First-principles data

Within HSE06-D3(BJ)//r²SCAN+rVV10 with a CCSD(T) cluster correction, the etch step (*O)SiCl3 + Cl2(g) → *OCl + SiCl4(g) (Cl2 breaking the last Si-O back bond; once the site has reacted with 2 HCl) on amorphous SiO2 with 4.1 OH per nm² (at the Si that starts bonded to O at 1.61, Cl at 2.01, Cl at 2.03 and Cl at 2.04 Å, whose 1.61 Å bond breaks, 1.45 nm² cell) (remark: not checked against measurements; one patch of a glass that a learned potential made; one site of one small amorphous model; the surface is metastable, as it has a lower form) is found to have an E_ads = E(surface + reactant) − E(surface) − E(reactant) of -0.23 eV, a reaction energy from separated reactants to separated products of 1.57 eV, an energy of the adsorbed products relative to the separated reactants of 1.16 eV and an E_des of the gaseous product of 0.41 eV. Within ωB97M-V//r²SCAN+rVV10, the reaction Ge-H* + ZrCl4 → Ge-ZrCl3* + HCl (ligand exchange on a hydrogen-ended surface) on germanium (100)-(2×1) surface, dimer dangling bonds each saturated by one H (1.28 nm² cell) (remark: not checked against measurements) is found to have an adsorption energy before reaction, E(adsorbed) − E(separated) of -0.69 eV, a reaction energy from separated reactants to separated products of 1.08 eV, a reaction energy ΔE, separated reactants → adsorbed products (before desorption) of 0.67 eV and an energy required to desorb the gaseous product of 0.41 eV.